DFT results

Q: What does HSE06 give for Ag2CaSnO4 (space group P2/m)?
A: The calculated band gap is 1.01 eV.

Task: estimate the r2SCAN+rVV10 result for TaCo₄Ge₅ (space group P4/mmm).
Answer: calculated band gap 0.00 eV

Task: estimate the rVV10 result for C₂Cl₃N (space group P2₁/c) (at 1.5 GPa).
Answer: calculated band gap 3.82 eV

Task: estimate the HSE06 result for Fe₂NiB (space group I4̄) (+3% axial strain in the [100] direction).
Answer: calculated band gap 0.00 eV